Calculated properties

| Crystal | Case | Theory | Remark | Result |
|---|---|---|---|---|
| a-InGaO (In:Ga = 1:1) | In atom (bonded to 5 O; 3.04 Å from the defect) at interstitial H (charge +1; as a hydroxyl; nearest metals In at 2.7 Å, In at 2.7 Å, In at 2.9 Å, Ga at 2.9 Å and In at 3.0 Å) | LAK on r2SCAN geometries | such values missed their lab check, which had only other elements; a learned potential made the glass | quadrupole coupling C_Q of ¹¹⁵In 257 MHz |
| amorphous oxide with a metal composition of In:Ga:Zn = 4:2:3 | In atom (bonded to 5 O; 2.93 Å from the defect) at interstitial H (charge -1; as H on metal; nearest metals In at 1.8 Å, Zn at 1.8 Å, Ga at 2.8 Å, In at 2.9 Å and Zn at 3.0 Å) | LAK on r2SCAN geometries | such values missed their lab check, which had only other elements; a learned potential made the glass; usually not the lowest form at this charge | quadrupole coupling C_Q of ¹¹⁵In -303 MHz |
| amorphous phase of InGaZnO₄ (270 K/ps quench) | In atom (bonded to 4 O and 1 H; to 5 O without the defect; 1.96 Å from the defect) at an O vacancy holding one H (charge +1; as H on metal; the missing O was bonded to 1 In, 1 Ga and 1 Zn; nearest metals Ga at 2.0 Å, In at 2.1 Å, Zn at 2.7 Å, In at 3.1 Å and Ga at 3.4 Å) | HSE06 on r2SCAN geometries | such values missed their lab check, which had only other elements; a learned potential made the glass; the sign means little, as η is near 1 | quadrupole coupling C_Q of ¹¹⁵In -111 MHz |
| amorphous In-Ga-Zn oxide (In:Ga:Zn = 3:2:1) | In atom (bonded to 6 O; 3.74 Å from the defect) at an O vacancy holding one H (charge -1; as H on metal; the missing O was bonded to 2 In, 1 Ga and 1 Zn; nearest metals Ga at 2.1 Å, In at 2.1 Å, Zn at 2.4 Å, In at 2.5 Å and In at 3.6 Å) | r2SCAN meta-GGA | such values missed their lab check, which had only other elements; a learned potential made the glass; metals trap two of the electrons, and in HSE06 such forms are almost never as stable as charge +1; includes a lasting rearrangement of the glass | quadrupole coupling C_Q of ¹¹⁵In 140 MHz; field-gradient asymmetry η 0.85 |
| amorphous In-Ga-Zn oxide (In:Ga:Zn = 3:1:2) | In atom (bonded to 6 O at 2.07 to 2.58 Å), defect-free, quenched sample 6 | r2SCAN with semicore states | such values missed their lab check, which had only other elements; a learned potential made the glass | quadrupole coupling C_Q of ¹¹⁵In 380 MHz |
| amorphous oxide with a metal composition of In:Ga:Zn = 2:1:1 | In atom (neighbours O at 2.05, 2.06, 2.13, 2.14 and 2.20 Å; nearest metal In at 3.20 Å; 2.44 Å from the defect) at interstitial H (charge +1; as a hydroxyl; nearest metals Ga at 2.3 Å, In at 2.4 Å, Ga at 2.5 Å, Ga at 2.8 Å and In at 3.0 Å) | r2SCAN meta-GGA | such values missed their lab check, which had only other elements; a learned potential made the glass; the sign means little, as η is near 1 | quadrupole coupling C_Q of ¹¹⁵In 118 MHz; field-gradient asymmetry η 0.89 |
| amorphous oxide with a metal composition of In:Ga:Zn = 1:1:2 | In atom (bonded to 5 O at 2.05 to 2.19 Å), quenched sample no. 3, free of defects | LAK on r2SCAN geometries | such values missed their lab check, which had only other elements; a learned potential made the glass | quadrupole coupling C_Q of ¹¹⁵In 259 MHz |
| a-InZnO (In:Zn = 5:1) | In atom (bonded to 6 O at 2.04 to 2.50 Å), quenched sample no. 1, free of defects | LAK on r2SCAN geometries | such values missed their lab check, which had only other elements; a learned potential made the glass | quadrupole coupling C_Q of ¹¹⁵In -305 MHz |
| amorphous In-Ga-Zn oxide (In:Ga:Zn = 4:1:1) | In atom (bonded to 5 O; to 6 O without the defect; 2.28 Å from the defect) at an O vacancy holding one H (charge +1; as H on metal; the missing O was bonded to 1 In and 2 Ga; nearest metals Ga at 1.8 Å, In at 2.3 Å, Ga at 2.7 Å, In at 3.6 Å and In at 3.6 Å) | r2SCAN meta-GGA | such values missed their lab check, which had only other elements; a learned potential made the glass | quadrupole coupling C_Q of ¹¹⁵In 354 MHz; field-gradient asymmetry η 0.09 |
| amorphous oxide with a metal composition of In:Ga:Zn = 1:3:2 | In atom (bonded to 5 O; 2.98 Å from the defect) at interstitial H (charge +1; as a hydroxyl; nearest metals Ga at 2.4 Å, Zn at 2.5 Å, Ga at 2.9 Å, In at 3.0 Å and In at 3.0 Å) | r2SCAN meta-GGA | such values missed their lab check, which had only other elements; a learned potential made the glass | quadrupole coupling C_Q of ¹¹⁵In 224 MHz; field-gradient asymmetry η 0.66 |
| a-InGaO (In:Ga = 3:1) | In atom (bonded to 6 O; to 5 O without the defect; 3.70 Å from the defect) at an O vacancy holding one H (charge +1; as H on metal; the missing O was bonded to 3 In and 1 Ga; nearest metals In at 2.1 Å, In at 2.4 Å, In at 2.5 Å, Ga at 3.2 Å and Ga at 3.4 Å) | HSE06 on r2SCAN geometries | such values missed their lab check, which had only other elements; a learned potential made the glass; includes a lasting rearrangement of the glass | quadrupole coupling C_Q of ¹¹⁵In 250 MHz |
| amorphous oxide with a metal composition of In:Ga:Zn = 5:1:3 | In atom (bonded to 5 O; 3.74 Å from the defect) at interstitial H (charge -1; as a hydroxyl; nearest metals Zn at 2.7 Å, In at 2.8 Å, In at 2.8 Å, In at 2.8 Å and Zn at 2.9 Å) | HSE06 on r2SCAN geometries | such values missed their lab check, which had only other elements; a learned potential made the glass; it may ionize in a larger cell; metals trap two of the electrons, and in HSE06 such forms are almost never as stable as charge +1; includes a lasting rearrangement of the glass | quadrupole coupling C_Q of ¹¹⁵In 315 MHz |
| amorphous oxide with a metal composition of In:Ga:Zn = 10:1:1 | In atom (bonded to 6 O; 2.66 Å from the defect) at interstitial H (charge -1; as a hydroxyl; nearest metals In at 2.6 Å, Ga at 2.7 Å, In at 2.7 Å, In at 2.7 Å and In at 2.8 Å) | LAK on r2SCAN geometries | such values missed their lab check, which had only other elements; a learned potential made the glass; it may ionize in a larger cell; metals trap two of the electrons, and in HSE06 such forms are almost never as stable as charge +1 | quadrupole coupling C_Q of ¹¹⁵In 201 MHz |
| amorphous In-Ga-Zn oxide (In:Ga:Zn = 2:1:2) | In atom (bonded to 5 O; 3.26 Å from the defect) at interstitial H (charge +1; as a hydroxyl; nearest metals Zn at 2.5 Å, Zn at 2.6 Å, In at 2.8 Å, Zn at 2.9 Å and Zn at 3.0 Å) | HSE06 on r2SCAN geometries | such values missed their lab check, which had only other elements; a learned potential made the glass | quadrupole coupling C_Q of ¹¹⁵In -103 MHz |
| amorphous oxide with a metal composition of In:Ga:Zn = 3:1:1 | In atom (bonded to 5 O; to 6 O without the defect; 3.02 Å from the defect) at an O vacancy (charge +2; the missing O was bonded to 2 In and 2 Zn; nearest metals In at 2.0 Å, Zn at 2.3 Å, Zn at 2.3 Å, In at 3.0 Å and Zn at 3.4 Å) | LAK on r2SCAN geometries | such values missed their lab check, which had only other elements; a learned potential made the glass; includes a lasting rearrangement of the glass | quadrupole coupling C_Q of ¹¹⁵In -107 MHz |
| a-InGaO (In:Ga = 2:1) | In atom (bonded to 6 O at 2.08 to 2.51 Å), quenched sample no. 1, free of defects | r2SCAN with semicore states | such values missed their lab check, which had only other elements; a learned potential made the glass; the sign means little, as η is near 1 | quadrupole coupling C_Q of ¹¹⁵In -217 MHz |